Calculated properties

According to r²SCAN+rVV10, a surface Rh atom (bonded to 9 Rh, and to 2 C of the adsorbate; 0.2 Å above the adsorbate-free surface's top heavy atom) beside intact adsorbed dicobalt hexacarbonyl tert-butylacetylene on clean Rh(111) (coverage 1.01 per nm²) (remark: at best metastable, as a reacted form is lower) has a lower end of the Rh–Rh bond-length range of 2.72 Å, a length of the longest rhodium–rhodium bond of 2.84 Å, a shortest surface–adsorbate Rh–C distance of 2.12 Å and a longest Rh–C(ads) bond length of 2.14 Å.